Simulation summary

At the HSE level, ordered CoGa0.8Al0.2 (space group P4/mmm) ([110] axis strained uniaxially by -0.75%) (remark: doubtful: the average over energy may be far from the value at the Fermi level itself, and can even change the other way) shows a D(E) averaged from about 0.2 eV below to about 0.2 eV above EF of 0.264 states/eV per atom.

At the r²SCAN level, AuCu3 (space group Pmm2) shows a D(E) averaged from about 0.2 eV below to about 0.2 eV above EF of 0.284 states/eV per atom and a mean magnitude of the group velocity on the Fermi surface of 9.745 10⁵ m/s.

At the GGA-PBEsol level, Pt5Al3 (space group Cmmm) shows a D(E) averaged from about 0.2 eV below to about 0.2 eV above EF of 0.303 states/eV per atom, a Hill-averaged shear modulus GH of 83.55 GPa, a Hill-averaged Young's modulus of 223.1 GPa, a VRH Poisson's ratio of 0.335, a polycrystalline longitudinal elastic wave velocity vl of 4.709 km s⁻¹ and a transverse elastic wave velocity in the polycrystal of 2.344 km s⁻¹.

At the DFT-LDA level, Co2CuAl3 (space group P4/mmm) (+1.5% biaxial strain in the (100) plane, other dimensions held) shows a D(E) averaged from about 0.2 eV below to about 0.2 eV above EF of 0.434 states/eV per atom, an E_strained − E_unstrained of 6.272 meV per atom and a mean in-plane stress σ∥ (positive = tensile) of 5.582 GPa.

At the DFT-LDA level, Zr3AlO (space group Cmcm) shows a D(E) averaged from about 0.2 eV below to about 0.2 eV above EF of 0.580 states/eV per atom.

At the WC level, Pd3Cu3Ga2 (space group Pmmm) shows a D(E) averaged from about 0.2 eV below to about 0.2 eV above EF of 0.276 states/eV per atom.

According to r2SCAN+rVV10, Sn2ZrS4Te2 (space group P-3m1) ([11-20] axis strained uniaxially by -1.5%) has a D(E) averaged from about 0.2 eV below to about 0.2 eV above EF of 0.258 states/eV per atom, an E_strained − E_unstrained of 1.327 meV per atom and a σ (uniaxial, tension positive) of -1.204 GPa.

At the r²SCAN level, ordered Ga2S0.5Se2.5 (space group C2/m) (in the In4SSe5 lattice) shows a D(E) averaged from about 0.2 eV below to about 0.2 eV above EF of 0.092 states/eV per atom.

At the r²SCAN level, CoNi3Cu4 (space group I4/mmm) (P = 15 GPa) shows a D(E) averaged from about 0.2 eV below to about 0.2 eV above EF of 0.784 states/eV per atom, a spin polarization near EF of -45.15 % and a maximum site-projected spin moment of 1.955 μB.

According to LDA (VWN), RuMoN2 (space group R-3m) (in the TiMoN2 lattice) has a D(E) averaged from about 0.2 eV below to about 0.2 eV above EF of 0.960 states/eV per atom and a mean magnitude of the group velocity on the Fermi surface of 3.205 10⁵ m/s.

According to GGA-PBEsol, Ga3B2P2Sb3 (space group I-4m2) has a D(E) averaged from about 0.2 eV below to about 0.2 eV above EF of 0.147 states/eV per atom.

At the HSE level, Ta5Ru (space group Cmmm) (+4.5% shear deformation between [010] and [100]) shows a D(E) averaged from about 0.2 eV below to about 0.2 eV above EF of 0.591 states/eV per atom, an E_strained − E_unstrained of 7.071 meV per atom and a σ_shear of 3.305 GPa.

According to AM05+SOC, Ti4RuRh (space group P4/mmm) has a D(E) averaged from about 0.2 eV below to about 0.2 eV above EF of 0.795 states/eV per atom.

At the vdW-DF-cx level, MgMnSTe (space group P4/mmm) (remark: not the ground state) shows a D(E) averaged from about 0.2 eV below to about 0.2 eV above EF of 0.303 states/eV per atom, a mean magnitude of the group velocity on the Fermi surface of 4.112 10⁵ m/s, a spin polarization near EF of -33.83 % and a maximum site-projected spin moment of 4.144 μB.

According to DFT-LDA, AgAuS2 (space group C2/m) (biaxial ε∥ = +2.25%, (010) plane) has a D(E) averaged from about 0.2 eV below to about 0.2 eV above EF of 0.114 states/eV per atom.

According to r2SCAN-L, Ca2Rh3Pt (space group R-3m) (P = 7.5 GPa) has a D(E) averaged from about 0.2 eV below to about 0.2 eV above EF of 0.746 states/eV per atom.

According to rSCAN, B11 TiAu (space group P4/nmm) (biaxial ε∥ = -1%, (001) plane) has a D(E) averaged from about 0.2 eV below to about 0.2 eV above EF of 0.480 states/eV per atom, a mean magnitude of the group velocity on the Fermi surface of 4.315 10⁵ m/s, an E_strained − E_unstrained of 1.625 meV per atom and a mean in-plane stress σ∥ (positive = tensile) of -1.560 GPa.

At the r²SCAN level, ScAg3 (space group P4/nmm) shows a D(E) averaged from about 0.2 eV below to about 0.2 eV above EF of 0.787 states/eV per atom.

At the TM level, NbPt3 (space group Pm-3m) shows a D(E) averaged from about 0.2 eV below to about 0.2 eV above EF of 1.359 states/eV per atom and a mean magnitude of the group velocity on the Fermi surface of 2.511 10⁵ m/s.

At the r²SCAN level, SrIr3Ga2 (space group P6/mmm) (+1.12% shear deformation between [1-100] and [11-20]) (remark: doubtful) shows a D(E) averaged from about 0.2 eV below to about 0.2 eV above EF of 0.464 states/eV per atom.

According to r2SCAN+rVV10, IrNiCu2 (space group C2/m) has a D(E) averaged from about 0.2 eV below to about 0.2 eV above EF of 0.900 states/eV per atom and a mean magnitude of the group velocity on the Fermi surface of 3.048 10⁵ m/s.

At the GGA-PBEsol level, MoWRu2Co4 (space group Amm2) shows a D(E) averaged from about 0.2 eV below to about 0.2 eV above EF of 0.808 states/eV per atom, a spin polarization near EF of 2.24 % and a maximum site-projected spin moment of 0.133 μB.

At the HISS+SOC level, Hf2Zr2C3O (space group R-3m) (P = 5 GPa) shows a D(E) averaged from about 0.2 eV below to about 0.2 eV above EF of 0.221 states/eV per atom.

According to r²SCAN, PtZn2Cu4 (space group R3m) has a D(E) averaged from about 0.2 eV below to about 0.2 eV above EF of 0.328 states/eV per atom.

At the GAM level, MnCu4Al5 (space group P4/mmm) (biaxial ε∥ = -0.75%, (100) plane) (remark: doubtful) shows a D(E) averaged from about 0.2 eV below to about 0.2 eV above EF of 0.317 states/eV per atom.

At the DFT-LDA level, WSnS2Se2 (space group R3m) (P = 3 GPa) shows a D(E) averaged from about 0.2 eV below to about 0.2 eV above EF of 0.219 states/eV per atom.

At the MS-PBEl level, Ti4GaSn (space group P-6m2) (biaxial ε∥ = +1%, (0001) plane) shows a D(E) averaged from about 0.2 eV below to about 0.2 eV above EF of 0.979 states/eV per atom, an E_strained − E_unstrained of 3.335 meV per atom and a mean in-plane stress σ∥ (positive = tensile) of 3.104 GPa.

At the r²SCAN level, Ba3CaLa2N4 (space group Pm) (P = 3 GPa) shows a D(E) averaged from about 0.2 eV below to about 0.2 eV above EF of 0.312 states/eV per atom.

According to PBEsol+SOC, Ni7Sn (space group P-6m2) (-3.6% biaxial strain in the (0001) plane) has a D(E) averaged from about 0.2 eV below to about 0.2 eV above EF of 1.482 states/eV per atom, a maximum site-projected spin moment of 0.425 μB and a maximum absolute local orbital moment of 0.046 μB.

According to rMS-RPBEl, SrGa6 (space group P4/mmm) has a D(E) averaged from about 0.2 eV below to about 0.2 eV above EF of 0.330 states/eV per atom.

According to r²SCAN, Ba2RuZnO6 (space group Fm-3m) (remark: not the ground state) has a D(E) averaged from about 0.2 eV below to about 0.2 eV above EF of 0.503 states/eV per atom, a spin polarization near EF of 100 % and a maximum site-projected spin moment of 1.189 μB.

According to r2SCAN+D3(BJ)-ATM, NbSn2Se2S4 (space group C2/m) (+1.5% (001) biaxial strain, out-of-plane dimension fixed) has a D(E) averaged from about 0.2 eV below to about 0.2 eV above EF of 0.245 states/eV per atom, an E_strained − E_unstrained of 3.168 meV per atom and a mean in-plane stress σ∥ (positive = tensile) of 1.349 GPa.